Calculated properties

As2TeO6 [Cmce] by PBEsol -> crystallographic density D_x 4.984 g cm⁻³, ⟨d_NN⟩ 1.868 Å, unit-cell parameter a 5.338 Å, lattice constant b 18.58 Å, length of lattice vector c 5.017 Å, ⟨d⟩ from the As site to its 5 NNs 2.277 Å
Cd8SSe7 [P3m1] by Stillinger-Weber (force field) -> volume per atom 27.3 Å3/atom